DFT results

## rhombohedral SrCaScRuO6 (R3, #146)
HSE03 results
remark: doubtful: it includes the strain energy of another functional's geometry
mixing energy relative to Sr2ScRuO6 and Ca2ScRuO6 in the R-3 structure: 7.862 meV/atom